the gas-phase dissociative ionization e⁻ + CoHF2 → CoF2 + H⁺ + 2 e⁻ by CCSD(T)//ωB97X-D3(BJ) (remark: not checked against measurements; spin-contaminated) => thermochemical onset at 0 K 14.91 eV
gaseous FeO(OH)⁺, cation of: hydroxooxoiron by ωB97M-V//ωB97X-D3(BJ) => GS spin multiplicity 5
the reaction AlBr2* → AlBr* + Br* on Mo(111) by harmonic transition-state theory on optB88-vdW//rev-vdW-DF2 (remark: the same calculation in rev-vdW-DF2 missed its lab check on barriers) => log10 of the forward rate constant in s⁻¹ at 200 °C 11.7, log10 of the forward rate constant in s⁻¹ at 300 °C 11.8, log10 of the forward rate constant in s⁻¹ at 400 °C 11.8, log10 of the reverse rate constant in s⁻¹ at 300 °C, per site at unit coverages 7.5
α-cristobalite SiO2(101) with a single-silanol density of 4.9 nm⁻², band of the O-H stretch of hydrogen-bonded OH bonded to Si (the lower in wavenumber of 2 such; one mode per cell) at the reacting site after the step O-SiH3* + H2O → O-SiH2(OH)* + H2 (earlier: SiH3(NiPr2) binds at O-H and loses NiPr2 as HNiPr2), simulation cell of 1.6 nm² by PBEsol (remark: not checked against measurements; the product may have lower forms) => infrared intensity per cell for polarization perpendicular to the surface 140 km/mol
amorphous InGaZnO4 (cooled at 270 K/ps), O atom (bonded to 3 In and 2 Zn; to 1 In and 2 Zn without the defect; 3.71 Å from the defect) at interstitial H (charge +1; as a hydroxyl; nearest metals Ga at 2.4 Å, Zn at 2.5 Å, Zn at 2.6 Å, In at 2.9 Å and Zn at 2.9 Å) by LAK on r2SCAN geometries (remark: such values missed their lab check; a learned potential made the glass; includes a lasting rearrangement of the glass) => ¹⁷O quadrupole coupling constant (C_Q) -2.13 MHz
single adatom of Ag on a one-layer-thick MoS2 sheet by rev-vdW-DF2 (remark: the same calculation in r2SCAN+rVV10 missed its lab check on metal adatoms) => E_ad, free-atom reference (negative for exothermic adsorption) -0.711 eV
β-Si3N4(0001) surface with 6.0 NH2/nm² and 6.0 NH/nm², reaction N-BCl2* + NH3 + NH3 → N-BCl(NH2)* + NH3·HCl (co-reactant's ligand exchange; following N-H* + BCl3 → N-BCl2* + HCl; the grafted B is bonded to one NH of the surface), surface supercell of 1.50 nm² by r2SCAN+rVV10 (remark: this method missed its lab check on barriers) => E_a from the adsorbed state 0.43 eV, transition state energy with respect to the isolated reactants -0.96 eV, activation energy of the reverse reaction starting from the adsorbed products 0.59 eV
the reaction Al(CH3)2* + RhCl3* → Al(CH3)2Cl* + RhCl2* on Al/Rh-terminated RhAl(110) by harmonic transition-state theory on rev-vdW-DF2 (remark: this method missed its lab check on barriers; close to its periodic image, so may depend on the cell's size; no saddle, as the path falls straight to the products) => log10 of the reverse rate constant in s⁻¹ at 300 °C, per site at unit coverages 5.3
the gas-phase reaction ZrCl3(dmae) → ZrCl3 + dmae, dmae: 2-dimethylaminoethoxo by a collision-limit estimate on ωB97M-V//PBE0-D3(BJ) (remark: not checked against measurements) => log₁₀ of the upper-bound high-pressure-limit rate coefficient in s⁻¹ at 200 °C -39.3, log₁₀ of the upper-bound high-pressure-limit rate coefficient in s⁻¹ at 300 °C -28.9, log₁₀ of the upper-bound high-pressure-limit rate coefficient in s⁻¹ at 400 °C -21.6
interstitial O at the asymmetric 70° grain boundary (10 -6 -4 1)/(8 -6 -2 -9) in hcp Ru, site ranked 26 of 137 from the most stable by a learned potential, 0.99 solute atoms per nm² by RPBE (remark: not checked against measurements) => solute segregation energy with respect to the most stable solute site in bulk Ru (negative for attraction) -1.80 eV
Si30C10O55H30 model of organosilicate glass (SiCOH) with a methyl-to-silicon ratio of 1:3, one CO2 molecule, static structure, most stable location in one simulation box, center-to-nearest-atom distance in undisturbed glass: 2.32 Å, shortest contact: O···H 2.48 Å by r2SCAN+rVV10 (remark: the glass is a bond-switching model) => highest harmonic frequency from the guest-only partial Hessian 2410 cm⁻¹, rigid-host harmonic frequency ω of guest mode 2 (in descending order of frequency) 1350 cm⁻¹, 3rd highest harmonic eigenfrequency of the guest with the glass immobilised 630 cm⁻¹, 4th highest harmonic vibrational wavenumber of the guest in the rigid glass 630 cm⁻¹, 5th highest harmonic vibrational wavenumber of the guest in the rigid glass 150 cm⁻¹, 6th highest harmonic vibrational wavenumber of the guest in the rigid glass 120 cm⁻¹
monoclinic HfO2 [P21/c], interstitial Co, charge 0, spin 1/2, about C1 symmetry, nucleus: O with 1 Co at 1.98 Å and 4 Hf at 2.17 to 2.32 Å, 1.98 Å from the atom with the most spin by r2SCAN on HSE06 geometries => ¹⁷O NQCC -2.64 MHz, integrated spin magnetization in the atom's Voronoi volume -0.007 electrons
isolated H⁰–Sb⁰ atom pair, ΔE = E_pair − ΣE_atom, lowest electronic state identified by scalar-relativistic CCSD(T) (remark: not checked against measurements) => pair potential V(r) at r = 0.25 Å 675.3 eV, pair potential V(r) at r = 0.3 Å 456.5 eV, pair potential V(r) at r = 0.35 Å 315.9 eV, pair potential V(r) at r = 0.4 Å 223.7 eV, pair potential V(r) at r = 0.45 Å 162.3 eV, pair potential V(r) at r = 0.5 Å 120.6 eV
F adatom on free-standing monolayer 2H-WSe2 by HSE06 (remark: such sites, shapes and spins missed their lab check) => M_tot (spin only, q = +1) 0.0 Bohr magnetons, d(F–Se) to the nearest neighbour at q = +1 1.75 Å, height of the F atom above the outermost atomic plane (q = +1) 1.49 Å, net Bader charge of F in the +1 charge state -0.60 e, M_tot (spin only, q = 0) 1 Bohr magnetons, d(F–Se) to the nearest neighbour at q = 0 1.99 Å
H-terminated Si(100)-(2×1), one H per surface dimer atom, inhibitor layer of butylphosphonic acid (bound by BuPO3H2 + H* → PC4H10O3* + H2), supercell area of 1.18 nm² by r2SCAN+rVV10 (remark: this method missed its lab check on layers' densities and losses; this layer may not form) => saturation uptake per unit area, until sites run out or further molecules gain over 0.5 eV less than the first 5.1 molecules per nm²
Rh-terminated Pnma Rh2Si(001) with a flat, clean surface, (Si) subsurface layer 0.66 Å below the top layer as cut, p(1×1) cell by PBEsol + Boltzmann transport (remark: the same calculation in r2SCAN missed its lab check on pure metals) => fraction of drift momentum lost in surface scattering, 1 - p (0 if specular) 0.273, surface-scattering contribution to the resistivity–thickness product per surface, thick-film limit, averaged over current directions 7.63 μΩ cm nm, resistivity increase due to surface scattering times film thickness, per surface, for thick films carrying current along [010] 8.09 μΩ cm nm, resistivity increase due to surface scattering times film thickness, per surface, for thick films carrying current along [100] 7.13 μΩ cm nm, fraction of drift momentum lost in electron scattering, 1 - p, before relaxation (0 if specular) 0.262, thickness-normalized surface resistivity contribution, Δρ·t per surface, thick film, hypothetical perfectly diffuse surface 27.92 μΩ cm nm